First-principles data

[PET-OMat-S (machine-learned potential)] kagome iron germanide(10-10) slab, slab thickness = 15.8 Å: E_surf = 1.25 J/m²